First-principles data

HSEsol run on zircon-type HfSiO4, hydrogen–lanthanum defect pair (H_i–La_Hf), lowest formation energy configuration for each q (remark: not checked against measurements) finished: relaxation volume of the defect with charge +2, electron chemical potential at the VBM = 19.1 Å3, relaxation volume ΔV_rel of the +2 charge state, Fermi energy at the conduction band edge = 26.3 Å3
DFT-r2SCAN run on h-BN (P63/mmc), O on N's site next to O on N's site, at the measured lattice, charge 0, C1 symmetry, atom: the defect's O with the shorter distance to its nearest B, with 2 B as neighbours finished: B–O–B bond angle = 113 deg
r²SCAN-D4//ωB97X-D3(BJ) run on gas-phase ion-pair formation e⁻ + MgCp2(OH2) → MgCp2⁻ + H2O⁺ + e⁻ (remark: not checked against measurements) finished: Eth (thermochemical, 0 K) = 12.87 eV
harmonic transition-state theory on optB88-vdW//rev-vdW-DF2 run on the reaction CH3NC(CH2)NCH2* → CH3NC(CH2)N* + CH2* on Al/Cu-terminated θ-CuAl2(101) (remark: the same calculation in rev-vdW-DF2 missed its lab check on barriers; a lower minimum than the products' lies just after the saddle) finished: base-10 logarithm of the per-site reverse rate constant in s⁻¹ at 300 °C and unit coverages = -1.1
DFT-r2SCAN run on NiAl (Pm-3m), in tension along [221], other stresses relaxed finished: tensile Cauchy stress σ at a strain of 1% = 2.61 GPa, tensile Cauchy stress σ at a strain of 2.5% = 6.33 GPa, tensile Cauchy stress σ at a strain of 5% = 11.7 GPa, tensile Cauchy stress σ at a strain of 7.5% = 16.2 GPa
DFT-PBEsol run on bare W(110), band of the antisymmetric C-H stretch of CH3 bonded to C (the lower in wavenumber of 2 such; 2 modes per cell) at the reacting site after the step Ru(dmbd)(CO)3 → Ru(dmbd)(CO)2* + CO* (dmbd = 2,3-dimethylbutadiene), 1.1 nm² cell (remark: the product may have lower forms) finished: ⟨d⟩ of the stretching bonds = 1.106 angstrom
rev-vdW-DF2 run on solid Ca(C9H10BN6)2 (C9H10BN6 has SMILES c1cnn([BH-](n2cccn2)n2cccn2)c1), molecular crystal, sp. gr. P21/c, Z(primitive) = 4, assumed isotypic with the Sr analogue (remark: this method missed its lab check on differences between like compounds; melting and decomposition are ignored; this method overstates metal-organics' vapor pressures, on average over tenfold; this functional's sublimation energies depend on the pseudopotentials) finished: vapour pressure at 25 °C expressed as log₁₀(p/Pa) = -6.9, vapour pressure at 125 °C expressed as log₁₀(p/Pa) = -0.3, vapour pressure at 175 °C expressed as log₁₀(p/Pa) = 1.9, vapour pressure at 225 °C expressed as log₁₀(p/Pa) = 3.6, subl. temp. (VP = 1 mmHg) = 455 K
DFT-r2SCAN run on interstitial F defect in the near-interface region of model 2 of the SiO2/Si(001) stack, 1.3 Å from interface 1 into the Si, 2×Si bonds at Q = +1, 1×Si bonds at Q = -1, EF at Si valence-band top, chemical potential from the isolated F2 molecule (remark: one site in one model; not checked against measurements) finished: formation energy of the defect with charge q = +1 = -3.79 eV
RPBE on rescaled rev-vdW-DF2 geometries run on Zn in place of one Si atom in the top plane of the Si-terminated C49-TiSi2(021) surface, axes a < c < b (remark: the same calculation in rev-vdW-DF2 missed its lab check on pure metals; the real surface would probably be partly covered by its own adatoms; metastable, as the impurity lies lower away from the site) finished: energy to replace one silicon atom with zinc using the elemental solids as reservoirs = 0.27 eV, energy of segregation from the corresponding site 5.4 Å deep to this site (negative if favorable) = -0.33 eV
HSE06 ΔSCF on r²SCAN+rVV10 geometries run on hydroxylated monoclinic HfO2(-111), with 2.3 terminal OH and 2.3 bridging OH per nm², Co atom (in C2CoNO3; bonded to N and 2 C, and to O of the surface) of the adsorbed product of the step Co(CO)3(NO) → Co(CO)2(NO)* + CO, coverage 0.76 per nm² (remark: its lab check passed, but had no case like this; its calibration, in a metal, may not carry over; the product may have lower forms; less sure, as electrons probably drifted into a level that the hole pulls down; less sure for a transition metal in a compound) finished: Co 2p3/2 BE (vs. E_vac of the adsorbate-free surface, one-point calibration to experiment) = 785.71 eV
DFT-r2SCAN run on amorphous In-Zn-O with In:Zn = 1:5, O atom (bonded to 4 Zn; 3.19 Å from the defect) at an O vacancy (charge +2; the missing O was bonded to 4 Zn; nearest metals Zn at 1.9 Å, Zn at 2.2 Å, Zn at 2.5 Å, Zn at 2.5 Å and Zn at 3.3 Å) (remark: not checked against measurements; a learned potential made the glass; without the cell's charged background, about 0.2 eV higher per unit of positive charge; with the core hole its sign may differ) finished: initial-state O 1s binding energy relative to the average for oxygen in the defect-free film = 0.33 eV, initial-state O 1s core-level binding energy shift relative to the same atom in the defect-free structure = -0.02 eV
DFT-HSE06 run on C interstitial near the polar-face interfaces of SiO2 on 4H-SiC, model 3, 0.9 Å into the amorphous SiO2 from interface 1, the Si face, (0001), of 4H-SiC against SiO2, bonded to 1 C + 1 H at charge +2, bonded to 1 C + 1 H + 1 Si at charge -2 (remark: one site in one model; the defect moves or rebonds away from this site; this method missed its lab check) finished: isotropic C-13 hyperfine coupling of the atom with the most spin at charge state -1 = 96.9 MHz
DFT-r2SCAN run on amorphous In-Ga-Zn-O (In:Ga:Zn = 5:1:6), O atom (bonded to 1 Ga and 3 Zn; 2.65 Å from the defect) at an O vacancy with one H 2.7 Å away (charge -1; as H on metal; the missing O was bonded to 2 In and 2 Zn; the metals nearest to the vacant site are In at 1.7 Å, Zn at 1.9 Å, In at 2.0 Å, Zn at 2.7 Å and Ga at 3.6 Å) (remark: such values missed their lab check; a learned potential made the glass; it may ionize in a larger cell; metals trap two of the electrons, and in HSE06 such forms are almost never as stable as charge +1) finished: ¹⁷O quadrupolar coupling constant C_Q = -2.73 MHz, quadrupolar asymmetry parameter ηQ = 0.47
r²SCAN ΔSCF on r²SCAN+rVV10 geometries run on clean (0001) surface of hexagonal La2O3, C atom (bonded to 3 H and C) of intact adsorbed EtSH, surface coverage 0.83 nm⁻² (remark: not checked against measurements; at best metastable, as a reacted form is lower; a little less sure, as it converged slowly) finished: C 1s core-level shift vs. C bonded to 3 H and C in gaseous EtSH = -0.83 eV, final-state (screening) part of the C 1s shift (relative to C bonded to 3 H and C in gaseous EtSH) = -1.12 eV
ωB97M-V/SMD//B3LYP-D4 run on acid-mediated hydrolysis of the silicon–chlorine bond by aqueous H3O⁺ on a halogen-etched silicon surface modeled as a Si(SiH3)3–Cl cluster, 2 additional explicit water molecules, 1 M etchant, associative mechanism (remark: this method missed its lab check; no saddle was found, so a constrained structure stands in for it; probably too high, as the hydronium must stay beside the bond) finished: Gibbs free energy of the first transition state (Si-O bond formation) relative to the separated reactants at 25 °C = 73.6 kJ/mol, relative Gibbs energy of TS2 (Si-Cl cleavage and H transfer, 25 °C, separated reactants = 0) = 83.1 kJ/mol
r²SCAN+rVV10 run on otherwise clean GaAs(111)A-2×2, reaction Cl* → Cl(g) (desorption of a radical) at a surface Ga atom, a neighbouring As bears nothing, 1.66 nm² cell finished: length of the Ga-Cl bond before it breaks = 2.21 angstrom
harmonic transition-state theory on r²SCAN+rVV10//rev-vdW-DF2 run on SiH3CH3* → SiH2CH3* + H* on the Ni/Si-terminated NiSi(010) surface (lattice parameters b < a < c) (remark: the same calculation in rev-vdW-DF2 missed its lab check on barriers; the barrier may be too low, as DFT didn't follow the whole path) finished: 200 °C forward rate constant, log10(k/s⁻¹) = 11.6, 300 °C forward rate constant, log10(k/s⁻¹) = 11.9, 400 °C forward rate constant, log10(k/s⁻¹) = 12.1, log10 of the fraction of gas-phase collisions with the surface that lead to reaction at 300 °C = 0.0
DFT-r2SCAN run on S solute at the (11-23)[1-100] STGB in hcp Ru, 1.21 at/nm² of solute (remark: this method missed its lab check) finished: solute segregation energy from its most stable site in bulk Ru to the most favourable segregation site (negative for exothermic segregation) = -2.15 eV
optB88-vdW//rev-vdW-DF2 run on formation of Hacac* and Rh(acac)* from Rh(acac)2* and H* on Rh(100), Hacac: acetylacetone (enol), acac: acetylacetonate (remark: the same calculation in rev-vdW-DF2 missed its lab check; the saddle is only one stage's, and another may be higher; DFT didn't follow the whole path) finished: activation energy relative to the separately adsorbed reactants = 1.14 eV
DFT-r2SCAN run on silver at the Σ5 (001) twist grain boundary in face-centered cubic iridium, solute on the Ir site 1.2 Å away from the interface plane, boundary area of 0.74 nm² per solute atom (remark: this method missed its lab check) finished: energy change on moving the solute from a substitutional site in bulk Ir to the segregation site = -0.38 eV
ωB97M-V//r²SCAN+rVV10 run on hydroxylated (010) surface of β-Ga2O3 with terminal and bridging OH densities of 5.8 and 5.8 nm⁻², respectively, reaction O-H* + WF6 → O-WF5* + HF (first ligand exchange), 1.37 nm² slab cell (remark: not checked against measurements; a more strongly bound state lies off this path) finished: adsorption energy before reaction, E(adsorbed) − E(separated) = -1.09 eV
PBEsol on HSE06 geometries run on theta-Al2O3, silicon–magnesium defect pair (Si_Al–Mg_Al), charge +1, spin 1/2, on the Al site with 4 O at a mean 1.77 Å and the Al site with 6 O at a mean 1.93 Å, about C1 symmetry, nucleus: Al with 6 O at 1.87 to 1.96 Å, 1.96 Å from the atom with the most spin (remark: HSE06, which gave the structure, may spread the hole too far) finished: ²⁷Al quadrupolar coupling constant = 2.92 MHz, net spin within the atom's Voronoi cell = -0.004 electrons
HSE06 on r²SCAN+rVV10 geometries run on a bilayer of SnSSe (S-Sn-Se from the bottom) on SnSe2 in AbC AcB stacking, sites lettered from the bottom, anions in capitals, strained to a common lattice (remark: not checked against measurements) finished: E_VBM − E_vac(top) at 0.24 of the way from Γ to M = -6.151 eV, layer-resolved VBM weight (layer 1, numbered bottom to top) = 100 %, layer-resolved VBM weight (layer 2, numbered bottom to top) = 0.00 %, CBM energy at the M point referenced to the top-surface vacuum level = -4.964 eV, layer-projected weight of the conduction band minimum (CBM) on layer 1 from the bottom = 11 %, layer-projected weight of the conduction band minimum (CBM) on layer 2 from the bottom = 89 %
DFT-r2SCAN run on B at the Rh(111)/Ti(0001) coincidence interface, area per solute 1.00 nm², surface cell ratio 16:13, relative rotation 13.9°, residual Ti strain 1.6% / 1.6% (remark: not checked against measurements; an idealized interface, with no sites tried inside the Ti; a lower structure may exist) finished: segregation energy from interstitial solution in bulk rhodium to the energetically most favourable site (negative if bound) = -0.24 eV